DFT results

Task: estimate the ωB97M-V//r2SCAN+rVV10 result for Cl2 on the bare p(2×2)-reconstructed Si(100) surface with buckled dimers (coverage 0.85 per nm², reacted: split into 2 × Cl (on Si), 1 Cl-Cl bond opened) (remark: the same calculation in r2SCAN+rVV10 missed its lab check).
Answer: reactive adsorption energy relative to the gas-phase molecule (negative = exothermic) -5.74 eV